Computed values

HSE06-D3(BJ)//r²SCAN+rVV10 with a ωB97M-V cluster correction gives the reaction GeH4(g) → GeH3* + H* (dissociative adsorption; GeH3 goes to the Ge atom and H to the Sn atom) at the two atoms of one dimer (bare Ge and bare Sn) on H/Ge(001)-(2×1), H-covered everywhere but the reaction site (A = 2.56 nm² per surface cell) (remark: not checked against measurements) an adsorption energy before reaction (negative if bound) of -0.45 eV.
r²SCAN+rVV10 predicts that tetrakis(tert-butoxo)hafnium adsorbed on a full inhibitor layer of 3-hexyne (bound by hexyne → C6H9* + ½ H2; 3.2 per nm²), less one molecule per cell, on clean (0001) surface of ruthenium (A = 1.57 nm² per cell) (remark: not checked against measurements) has a molecular adsorption energy (negative if bound) of -0.89 eV.
hybrid DFT (HSE06) predicts that the aluminum-chromium pair (Al(Si)–Cr(i)) in diamond cubic silicon (charge 0, spin 5/2, about C3v symmetry, nucleus: Si with 4 Si at 2.35 to 2.36 Å, 4.5 Å from the atom with the most spin, mean of 6 alike) (remark: the isotropic part lacks core polarization) has a principal ²⁹Si hyperfine value (smallest in size) of -2.28 MHz, a principal ²⁹Si hyperfine value (middle in size) of -2.45 MHz and a principal ²⁹Si hyperfine value (largest in size) of -2.95 MHz.
HSE06 on r²SCAN geometries gives an O atom (bonded to 2 In and 1 Ga at 1.82 to 2.20 Å) in glassy InGaZnO4 (quenched sample no. 2, free of defects) (remark: such values missed their lab check; a learned potential made the glass) a quadrupole coupling C_Q of ¹⁷O of 4.77 MHz.
r²SCAN+rVV10 predicts that an originally pristine β-phase Si3N4(10-10) surface that has adsorbed 1.5 HF per square nanometer (surface area of 1.32 nm² per cell) (remark: a rebuilt layer, which a real surface needn't reach) has a mean Bader charge before the modification (surface N bonded to 1 H of the added atoms) of -2.28 e, a mean Bader charge after the modification (surface N bonded to 1 H of the added atoms) of -2.04 e, a mean length of the intact back bonds to Si before the modification (surface N bonded to 1 H of the added atoms) of 1.614 Å and a mean length of the intact back bonds to Si after the modification (surface N bonded to 1 H of the added atoms) of 1.690 Å.
hybrid DFT (HSE06) gives an argon interstitial in hexagonal lanthanum oxide (remark: the carriers may be the host's own; a lower state may be missing; the guest may have taken a host atom's site; a further charge may be stable; this method missed its lab check) a highest stable charge of 2 e.
PBEsol at r²SCAN's lattice predicts that the aluminum-hydrogen pair (Al(Zr)–H(i)) in ordered Hf0.5Zr0.5O2 in Pc (polar orthorhombic phase, Hf and Zr in alternate (001) planes, charge -2, C1 symmetry, local vibrational mode: the 3rd highest of 3) has a harmonic wavenumber (96-site cell, one k-point) of 1062 cm-1.
r²SCAN ΔSCF on r²SCAN+rVV10 geometries predicts that a C atom (in C6H15O3Ti; bonded to 3 H and C; one of 4 alike) of the adsorbed product of the step O-Ti(OiPr)3* + H2O → O-Ti(OH)(OiPr)2* + iPrOH (earlier: Ti(OiPr)4 binds at O-H and loses OiPr as iPrOH) on (001)-oriented anatase TiO2 after surface hydroxylation (4.7 × 10¹⁴ terminal OH groups/cm²) (coverage = 0.78/nm2) (remark: its lab check passed, but had no case like this; the real surface's full reconstruction is left out; the product may have lower forms) has a core-level C 1s binding energy (from the vacuum level of the adsorbate-free surface, calibrated to one measured line) of 289.97 eV.
rev-vdW-DF2 predicts that the decomposition of surface-bound MoBr4 to surface-bound MoBr3 and Br on Mo(110) with 8.0 coadsorbed N atoms per nm² (in-plane cell area 1.12 nm²) (remark: this method puts whole depositions too far uphill; the layer rearranges into a higher form than its reference, and a lower one may exist; an adsorbed state may be short-lived; it may split as it lands) has a reaction energy (each species adsorbed separately) of -0.25 eV.
DFT (r2SCAN) gives the C interstitial near the SiO2/4H-SiC(1-100) interface (0.9 Å into the 4H-SiC from interface 1, bonded to 3 C at charge +2, bonded to 3 C + 1 Si at charge -4, Fermi level at the VBM of 4H-SiC, against graphite) (remark: one site in one model; includes a wider rearrangement of the stack; the defect moves or rebonds away from this site; not checked against measurements) a formation energy (charge +1) of 1.98 eV, a formation energy (charge 0) of 3.21 eV and a formation energy (charge -1) of 5.70 eV.
RPBE//rev-vdW-DF2 gives the bond-breaking step that turns adsorbed CH3C(CH)CH2 into adsorbed CH2C(CH)CH2 plus hydrogen adatom on Al/Rh-terminated RhAl(110) an activation barrier from the adsorbed reactant of 1.08 eV.
ωB97M-V//ωB97X-D3(BJ) predicts that the gas-phase ion-pair formation e⁻ + Ir(CO)(N2) → Ir(N2)⁻ + CO⁺ + e⁻ (remark: not checked against measurements; unsure, as CCSD(T) disagrees; a ground state's spin is unsure) has a thermochemical threshold energy at 0 K of 16.21 eV.
DFT (r2SCAN) gives Ni interstitial in a-Si3N4 (average of the lowest-energy sites of the cells) (remark: not checked against measurements; a learned potential made the glass; the guest binds to a flaw of the glass in some cells; charge or spin leaves the guest in some cells) a transition level above valence band (0/-1) of 2.20 eV.
rev-vdW-DF2 predicts that CH2N on Si-terminated tetragonal WSi2(112) (remark: this method missed its lab check) has a formation energy (against CH4(g), NH3(g) and H2(g)) of 0.85 eV.
r²SCAN + T-matrix and Boltzmann transport predicts that interstitial Mn in 4H-SiC in P63mc (4H polytype, charge +1, no free-carrier scattering, 1e20 defects/cm³, averaged over directions) (remark: this method missed its lab check on dopants that give free carriers; the defect's scattering is probably a little low) has a lattice thermal conductivity at 300 K (free paths limited by boundaries to 20 nm) of 24.3 W/(m K), a lattice thermal conductivity at 300 K (free paths limited by boundaries to 100 nm) of 52.6 W/(m K) and a lattice thermal conductivity at 300 K (free paths limited by boundaries to 1000 nm) of 105 W/(m K).
PBE0-D3(BJ) on r²SCAN+rVV10 geometries gives the reaction Si-O + HF → Si-F + H-O of one molecule with one Si-O bond in SiO2 with an amorphous structure (one bond chosen as representative, 1.63 Å long, coordination 4 O at the attacked Si and 2 Si at the leaving O, angle at that O 128°) (remark: a learned potential made the glass) a calculated gap of the cell at Γ (before the molecule comes) of 8.24 eV, a calculated gap of the cell at Γ (with the molecule beside it, before it reacts) of 8.25 eV, a calculated gap of the cell at Γ (at the transition state) of 8.21 eV and a calculated gap of the cell at Γ (in the product) of 8.18 eV.
DD-PBE0 on r²SCAN+rVV10 geometries gives rutile-type TiO2 with 1 Ba and 2 Ta substituted on the Ti sublattice per 16-formula-unit cell (space group P1, fully optimized lattice, most stable atomic arrangement found) (remark: not checked against measurements; the rutile cell is partly reconstructed; the rutile cell can't hold a distortion that may lower it) a calculated band gap of 3.34 eV.
rev-vdW-DF2//r²SCAN+rVV10 gives the reaction Ni(HCOO)* + Cl* → Ni vacancy + NiCl(HCOO)(g) at a top Ni atom (originally bonded to 5 Cl) on NiCl2 surface with (10-14) orientation (surface area of 1.44 nm² per cell) (remark: not checked against measurements) a desorption energy of the etch product of 2.69 eV.
transition-state theory on ωB97M-V//r²SCAN+rVV10 gives the reaction [C6H6N]* + HfI4 → I* + [C6H6N]HfI3 at a full inhibitor layer of aniline (bound by aniline + OH* → C6H6N* + H2O; 4.2 per nm²), less one molecule per cell, on OH-terminated amorphous HfO2 (6.7 OH nm⁻²) (1.19 nm² surface unit cell, gas-phase pressure of 10 Pa) (remark: not checked against measurements; from a constrained structure, not a true saddle; in the adsorbed product the ligand only bridges to the surface; one patch of a glass that a learned potential made; the constraint may raise the top; with estimated vibrations) a log10 of the reverse rate constant in s⁻¹ (250 °C) of 10.8.
RPBE//PBE0-D3(BJ) predicts that the gas-phase reaction cyclo[C(CH(CH3)2)CH2CH2C(CH3)CHCH] → cyclo[C(C(CH3)2)CH2CHC(CH3)CHCH] + H2 (remark: not checked against measurements) has a reaction enthalpy at 298 K of 73.1 kJ/mol.
optB88-vdW//rev-vdW-DF2 gives WOI3 in Pnnm (remark: not checked against measurements; open d shells are described poorly without a U) a formation energy (from solid W and O₂ gas and I₂ gas) of -1.03 eV per atom.
HSE06 (relaxed in HSE06) predicts that a-In-Ga-O (In:Ga = 2:1) containing an H_i defect (180-atom supercell, sample 1, E_F at the CBM, referenced to ½H2) (remark: a learned potential made the glass; the activation energy is too high, to judge by measurements) has a lowest formation energy plus long-range migration barrier (charge +1) of 0.06 eV.
LAK + Boltzmann transport with a constant mean free path gives NiGe2 (nickel digermanide) in Cmce (DFT structure at the r2SCAN level, a axis longest and c shortest) (remark: the same calculation in r2SCAN missed its lab check) an ordinary weak-field Hall coefficient at 295 K (negative if electron-like) (field along a) of 4.57 ×10⁻¹⁰ m³/C, an ordinary weak-field Hall coefficient at 295 K (negative if electron-like) (field along b) of -1.68 ×10⁻¹⁰ m³/C, an ordinary weak-field Hall coefficient at 295 K (negative if electron-like) (field along c) of -2.29 ×10⁻¹⁰ m³/C and an ordinary weak-field Hall coefficient at 295 K (negative if electron-like) (averaged over directions) of 0.200 ×10⁻¹⁰ m³/C.
r²SCAN+rVV10 predicts that Hf0.5Zr0.5O2 in the monoclinic P21/c structure with 3.12% O-site vacancies, uncompensated (stress-free, Hf16Zr16O62 SQS supercell, one configuration) has a monoclinic angle of 99.0 degrees and a volume per cation site of 34.47 Å³.
DFT (PBEsol) predicts that a cobalt dopant on an aluminum site in theta-copper dialuminide in I4/mcm (remark: it may have changed its form; not checked against measurements) has a change in formation energy at -2% biaxial strain in the (001) plane of -92 meV.
ωB97M(2)//PBE0-D3(BJ) gives the gas-phase reaction B(OMe)3 + H2O → B(OH)(OMe)2 + MeOH (remark: not checked against measurements) a reaction enthalpy at 298 K of 6.4 kJ/mol.
PBE0-D3(BJ)//ωB97X-D3(BJ) predicts that gaseous AgO⁻ (triplet, anion of: silver monoxide) (remark: the singlet is spin-contaminated, so the true gap is probably about twice this) has an electronic energy of the singlet relative to the triplet of 0.10 eV.
ωB97M-V//PBE0-D3(BJ) gives the gas-phase reaction SiH2(CH3)2 → Si(CH3)2 + H2 (remark: not checked against measurements) a reaction enthalpy at 298 K of 229.7 kJ/mol.
RPBE//rev-vdW-DF2 gives (CH3)2NNH2* dissociation to CH3N(CH2)NH2* + H* at the (111) surface of iridium an activation barrier from the adsorbed reactant of 0.68 eV and an energy of the transition state relative to the gas-phase reactant of 0.22 eV.
PBE0-D3(BJ)//ωB97X-D3(BJ) gives the reaction CoF4(g) → CoF3(g) + F(g) (remark: not checked against measurements) a bond dissociation energy at 0 K of 1.71 eV.
ωB97X-D3(BJ) predicts that gaseous ZnCl(OEt)⁻ (doublet, anion of: chloro(ethoxo)zinc) has a zero-point energy of 1.906 eV.
rev-vdW-DF2 gives the reaction SiI3* → SiI2* + I* on Si-terminated IrSi(011) (axes b < a < c) (remark: the saddle has no imaginary mode on a rigid slab) a Si-I distance in the transition state (breaking bond) of 2.86 Å, a net Bader charge on the adsorbate in the transition state of 0.01 e and a zero-point correction to the forward barrier of 0.00 eV.